When Li substituting for V in A15 V3Pd (space group Pm-3n) (1 in 24) is calculated with r2SCAN meta-GGA, the density of electronic states g(E) within roughly 0.4 eV on either side of the Fermi level is 1.138 states/eV per atom. When F substituting for O (site 2 of 4) in WTi2IrO8 (space group Cmm2) (6.25% F) is calculated with HISS, the density of electronic states g(E) within roughly 0.4 eV on either side of the Fermi level is 0.101 states/eV per atom.